| formula | space group | system | theory | remark | result |
|---|---|---|---|---|---|
| Ti4Nb4Ir | I4/mmm | 193Ir Mössbauer spectrum | r2SCAN | - | electric quadrupole splitting at the iridium nucleus 3.88 mm/s; EFG tensor eigenvalue Vzz for Ir 25.2 ×10²¹ V/m²; asymmetry parameter η of the Ir EFG tensor 0.00 |
| Sb3SeS3 | P-1 | electrons | r2SCAN+SOC | The undoped crystal's own electrons and holes change the coefficient by 10 μV/K or more up to 10²¹ per cm³ at 300 K, up to 10²¹ at 600 K and up to 10²¹ at 900 K, and the second set's often at heavier doping and lower temperature too. Those values, of which some even have their sign reversed, hang on the overlap, and on giving electrons and holes the same relaxation time. r2SCAN can close a real gap. HSE06 gives these bands no gap | absolute Seebeck coefficient S(T = 300 K) at doping level N = 1e+20 cm⁻³ -1 μV/K |
| UPtGe | Pnma | - | r2SCAN | - | EFG tensor eigenvalue Vzz for Pt 18.2 ×10²¹ V/m²; asymmetry parameter η of the Pt EFG tensor 0.41; asymmetry parameter η of the Ge EFG tensor 0.19 |
| LaMn3Ga4O12 | Im-3 | at 600 kelvin | r2SCAN+U | - | 100 × τ_4ph⁻¹/τ_total⁻¹ for heat-carrying modes 9; percentage of lattice thermal conductivity from wave-like tunnelling 17 |
| Cu0.5Zn0.5WO4 | P2/c | random alloy | r2SCAN | The cell didn't keep the structure that is given, since it was strained by 5%, so its values are those of a distorted form | mixing energy 5.6 meV per atom; solid-solution interaction parameter W 0.135 eV per shared site; total spin moment per atom 0.00 Bohr magnetons per atom; excess volume relative to Vegard's law 0.1 % |
| YPd3Au3 | R-3 | 197Au Mössbauer spectrum | r2SCAN | - | electric quadrupole splitting at the gold nucleus 1.36 mm/s; EFG tensor eigenvalue Vzz for Au 12.3 ×10²¹ V/m²; asymmetry parameter η of the Au EFG tensor 0.48 |
| Ba3CaIrO6 | R-3c | - | r2SCAN | - | theoretical band gap with SOC 0.36 eV |
| CaGdAlO4 | I4mm | - | r2SCAN+SOC | - | Gd orbital moment for magnetization along the c axis 0.014 μ_B; μ_orb of Gd (spins ∥ [110]) 0.015 μ_B |
| SrBi2SnO6 | R3 | - | r2SCAN | - | polaronic electron mass 2.7 m₀ |
| MnNi2Cu | P4/mmm | - | r2SCAN+SOC | - | magnetocrystalline anisotropy coefficient -0.18 MJ/m³; E_MAE -0.017 meV per magnetic atom |
| Mg3TiNi2 | Fd-3m | neutral Ti vacancy, Ti-rich | r2SCAN | ends as Ni on Ti's site, 4.1 Å from a vacancy of Ni | E_f 2.38 eV |
| Fm-3m PtIn2(110) deposited on Fddd BaAu2P4(001) | - | - | r2SCAN+rVV10 with HSE06 band edges | this method failed a lab check: a barrier's change between two metals on one substrate | n-SBH 0.44 eV; p-SBH 0.32 eV |
| Ba3In2O6 | I4/mmm | H_i, growth conditions most conducive to defect formation | r2SCAN with HSE06 band edges | - | formation energy with the Fermi level at midgap -0.03 eV |
| Li2O | Fm-3m | N on O's site | r2SCAN with HSE06 band edges | - | transition level ε(2+/+) measured from the VBM 0.04 eV; transition level ε(2+/+) measured down from the CBM 6.61 eV |
| I4mm Pb2ZrTiO6(110) [perovskite (100)] with a P-43n Ag3PO4(100) overlayer | - | - | r2SCAN+rVV10 | - | interface dipole (ID) 0.37 eV |
| L10 NiPt | - | v_Pt (q = 0), Pt-rich growth conditions | r2SCAN | ends as Ni on Pt's site, 4.6 Å from a vacancy of Ni | E_f 1.50 eV |